Simulation summary

We ran r²SCAN on Nb migration by the vacancy mechanism in Mo3Al [Pm-3n] (on Mo's site, paired with a vacancy of Mo) and found that its QTAIM charge of Nb in the ground-state configuration is 0.64 e, its local magnetic moment on Nb in the most stable configuration is 0 μB, its ΔV$_{rel}$ (ground state) is -1.7 Å³, its closest Nb-Mo contact in the lowest-energy structure is 2.60 Å and its closest Nb-Al contact in the lowest-energy structure is 2.73 Å.
When an extra Nb atom in amorphous Cu50Zr50 (relaxed from the largest voids, mean over sites) is calculated with r²SCAN (remark: a learned potential made the glass), the Bader partial charge of niobium at the transition state of the lowest-activation-energy hop is -0.45 e, the Bader atomic volume of Nb at the saddle point of the lowest-barrier jump is 21.0 Å³, the Nb magmom at the transition state of the easiest hop is 0 μB and the distance from Nb to its nearest atom at the easiest hop's saddle is 2.46 Å.
We ran r²SCAN on Nb at the Ni position (NbNi) in NiAl [No. 221] and found that its Nb Bader charge is -1.17 e, its local magnetic moment on Nb is 0.78 μB, its Ω$_{rel}$ is 12.4 Å³, its minimum Nb-Al distance is 2.60 Å and its minimum Nb-Ni distance is 2.88 Å.
We ran r2SCAN+rVV10 on Nb adatom on freestanding 1T-PtSe$_{2}$ (monolayer) with an isolated Pt vacancy (where it lands from above) and found that its net Bader charge of Nb is 1.26 e, its Hirshfeld spin moment of Nb is 1.56 μB, its net spin moment is 1 μB, its minimum Nb–Se distance is 2.46 Å and its minimum Nb–Pt distance is 2.65 Å.
We ran r²SCAN on niobium in place of an nickel atom in amorphous Ni$_{55}$W$_{45}$ (mean over sites) (remark: a learned potential made the glass) and found that its net Bader charge of Nb is 0.97 e, its V$_{Bader}$(Nb) is 12.8 Å³, its Nb magnetic moment is 0 μB and its separation of the niobium atom from its closest neighbor is 2.43 Å.
When (111) cleavage through a layer of substitutional Nb on Ir sites in Ir [No. 225] (3.91 Nb per nm² or 1 per 4 primitive cells of the plane, neutral cell, cut between atomic planes 2.22 Å apart, with Nb in the crystal before cleaving) is calculated with r²SCAN, the Nb Bader charge is 1.62 e, the minimum Nb-Ir distance is 2.718 Å and the length increase ΔL perpendicular to the sheet is 0.08 Å.
We ran r²SCAN on a Nb interstitial (Nb$_\text{i}$) in ZrC [No. 225] and found that its Nb Bader charge is 1.22 e, its local magnetic moment on Nb is 0 μB, its Ω$_{rel}$ is 27.4 Å³, its minimum Nb-C distance is 2.03 Å and its minimum Nb-Zr distance is 2.49 Å.
We ran r2SCAN+rVV10 on single Nb atom on bicrystalline freestanding monolayer h-BN, 21.8° tilt boundary, 5-7 ring structure with N-N bonds (where it lands from below) and found that its net Bader charge of Nb is 0.22 e, its Hirshfeld spin moment of Nb is 4.33 μB, its net spin moment is 5 μB and its minimum Nb–N distance is 2.28 Å.
When interstitial Nb diffusion in TiC [No. 225] is calculated with r²SCAN, the Bader atomic charge of niobium in the transition-state configuration is 1.18 e, the magnetic moment of Nb at the transition state is 0 μB, the saddle-point relaxation volume is 28.5 Å³, the shortest Nb–C separation in the transition-state geometry is 1.94 Å and the shortest Nb–Ti separation in the transition-state geometry is 2.18 Å.
We ran r²SCAN on interstitial Nb diffusion in Mo$_{2}$C [No. 60] (axes a < c < b) and found that its Bader atomic charge of niobium in the transition-state configuration is 0.85 e, its magnetic moment of Nb at the transition state is 0 μB, its saddle-point relaxation volume is 18.3 Å³, its shortest Nb–Mo separation in the transition-state geometry is 2.33 Å and its shortest Nb–C separation in the transition-state geometry is 2.65 Å.
We ran r²SCAN on Nb at the Ta position (NbTa) in Ta$_{2}$C [No. 164] and found that its Nb Bader charge is 1.06 e, its local magnetic moment on Nb is 0 μB, its Ω$_{rel}$ is 0.5 Å³ and its minimum Nb-C distance is 2.20 Å.